Computed values

Au4Zn (space group I4/mmm, #139) by LDA => mean density of states in a window of roughly ±0.2 eV centred on E_F 0.281 states/eV per atom
Ni6SbTa (space group Cmmm, #65), at the lattice parameters of Ni6BiSb by PBEsol+SOC => mean density of states in a window of roughly ±0.2 eV centred on E_F 0.604 states/eV per atom
C2TaTi (space group Pmmn, #59) by rSCAN => mean density of states in a window of roughly ±0.2 eV centred on E_F 0.274 states/eV per atom
Mg3Zn2Cu (space group Cmmm), on the lattice of Mg3Au2Cu by LDA => mean density of states in a window of roughly ±0.2 eV centred on E_F 0.298 states/eV per atom